Calculated properties

r2SCAN gives BeZr<sub>3</sub>Si<sub>3</sub> in Cmcm a V/N of 16 A^3/atom.

revTPSS predicts that tetragonal BiCe3O4 in #123 has a V/N of 18 A^3/atom.

r²SCAN+rVV10 gives BiTiZr in I4/mmm an enthalpy of formation of -0.4 eV/atom.

r2SCAN predicts that Ni<sub>6</sub>NbSi in Pm-3m has a shear modulus of elasticity of 102 GPa and an elastic modulus of 266 GPa.

HSE06 predicts that CdGeN2 in I-42d has a calculated bandgap of 2.0 eV.

the study of adsorption in HSE06+D4 (starting from r²SCAN's structures) gives a (110)-oriented surface of In<sub>15</sub>HgO<sub>24</sub> in P2/c a H adsorption energy (HSE06+D4) of -2.96 eV.

r2SCAN predicts that Ti<sub>3</sub>Hf<sub>2</sub>KC<sub>4</sub>O<sub>2</sub> in P-3m1 has a surface area fraction of the dominant form on the equilibrium crystal shape of 53 %, a degree of elongation of the equilibrium particle shape of 1, an equilibrium morphology sphericity of 0.70 and an E<sub>f</sub> of a 5 nm nanoparticle of -1.490 eV/atom.

the study of doping limits (r²SCAN, against HSE06's band edges) predicts that Ca2Al2Sn2O9 in Pbcn has an n-type dopability limit below the conduction-band minimum (CBM) of 0.14 eV and a p-type Fermi level limit above E<sub>v</sub> of 1.13 eV.

r2SCAN gives Pt<sub>3</sub>SrO<sub>6</sub> in C2/m a shear modulus of elasticity of 38 GPa and an elastic modulus of 100 GPa.

r2SCAN predicts that Au<sub>5</sub>Li in P6/mmm has a shear modulus of elasticity of 28 GPa and an elastic modulus of 77 GPa.

r2SCAN gives Sc3Ti5N8 in R-3m a degree of elongation of the equilibrium particle shape of 1, an equilibrium morphology flatness of 1, a surface area fraction of the dominant form on the equilibrium crystal shape of 100 %, a surface energy weighted by Wulff facet area fractions of 1.42 J/m², an E<sub>f</sub> of a 5 nm nanoparticle of -1.894 eV/atom and an equilibrium morphology sphericity of 0.81.

r2SCAN gives a neutral Ru vacancy in Y2RuO6 in P21/c a total magnetic moment change ΔM upon vacancy formation of 3.99 Bohr magnetons.

r²SCAN+rVV10 predicts that GaLa<sub>3</sub>Se<sub>6</sub> in Cmc2<sub>1</sub> has a calculated min. direct gap of 2.07 eV.

r2SCAN gives a (101)-oriented surface of Al<sub>2</sub>ZrSi in Pmma a surface energy σ of 1.2 J/m².

r²SCAN+U gives CoNiSiO<sub>4</sub> in Imma a V/N of 10 A^3/atom.

a fit to the RPA's screening (on r²SCAN's bands) predicts that wolframite-type magnesium tungstate has an inverse range of the dielectric screening of 1.44 Å⁻¹.

r²SCAN (on a learned potential's structures, which DFT didn't relax again where its forces were small, with any size correction from that potential's own relaxations) gives BeGe2O5 in Pnnm (ion: Cu, by: interstitial, directions: 1) an interstitial Cu migration barrier along the lowest-energy path of 3.23 eV.

r2SCAN gives Pt3Sb2 in Ibam a V/N of 19 A^3/atom.

HSE06 gives CaZrAs<sub>2</sub>O<sub>8</sub> in I-4m2 an enthalpy of formation of -2.3 eV/atom.

RPBE predicts that the (101) surface of L10 MnPd in P4/mmm (remark: on (101), nearest to Mn) has a final-state energy E<sub>FS</sub> for CO<sub>2</sub> dissociation (adjacent fragments, RPBE) of 0.13 eV.

r2SCAN gives double perovskite CaBa<sub>2</sub>TeO<sub>6</sub> a V/N of 15 A^3/atom.

r2SCAN predicts that V2Mo3O14 in P21/m has a shear modulus of elasticity of 45 GPa and an elastic modulus of 116 GPa.

r²SCAN+U gives PdCu<sub>24</sub>Dy<sub>4</sub>Na<sub>3</sub>O<sub>32</sub> in Imm2 a V/N of 11 A^3/atom.

DD-RSH-CAM predicts that K8SiTe3F6 in Pm-3m has a calculated DD-RSH-CAM band gap of 4.71 eV.

r²SCAN+U predicts that Y23Fe8SbO48 in P1 has a calculated bandgap of 2.0 eV.

r2SCAN gives Cu<sub>3</sub>La<sub>2</sub>Ba<sub>10</sub>O<sub>6</sub>N<sub>6</sub> in Immm a surface energy γ of the lowest-energy face in its most stable termination of 0.37 J/m².

r²SCAN+rVV10 predicts that a (11-20)-oriented surface of In<sub>3</sub>CuNi in P3m1 (treated as non-magnetic) has a surface energy σ of 1.0 J/m².

HSE06 gives Ga<sub>3</sub>ScN<sub>4</sub> in Cmc2<sub>1</sub> an enthalpy of formation of -0.8 eV/atom.

r2SCAN gives La2Zr2O5Se2 in I4/mmm a D<sub>calc</sub> of 5.60 g/cm3, an energy relative to competing phases of 15 meV atom⁻¹ and a cohesive energy E<sub>c</sub> of 6.83 eV/atom.

HSE06 predicts that BeSr<sub>2</sub>SiF<sub>2</sub> in P6<sub>3</sub>/mmc has a calculated bandgap of 1.0 eV.

r²SCANh gives AuMn<sub>11</sub>Se<sub>12</sub> in C2/m a largest atom-resolved magnetic moment of 4.44 Bohr magnetons and a μ<sub>0M</sub> of 0.10 T.

r²SCAN+rVV10 gives a (210)-oriented surface of Cd<sub>4</sub>Se<sub>3</sub>S in Pmn2<sub>1</sub> a surface energy σ of 0.5 J/m².